Within PBE, a two-dimensional crystal of ordered Sn0.5Ge0.5CrTe3 (remark: doubtful: it includes the strain energy of another functional's geometry) is found to have a mixing energy relative to isostructural GeCrTe3 and SnCrTe3 sheets of 4.031 meV per atom.